First-principles data

ordered Mg0.4Zn0.2Cd0.4S0.4Te0.6 [Cm] by PBEsol → hole mass (harmonic mean over directions) 0.490 m_e, shear modulus (Hill average) 16.00 GPa, Young's modulus (Hill average) 42.98 GPa, highest zone-centre vibration of the computed cell 337.7 cm⁻¹, energy of mixing from Mg2Cd3S2Te3 and Mg2Zn3S2Te3 in the Imm2 structure 5.678 meV/atom, Poisson's ratio (Hill average) 0.343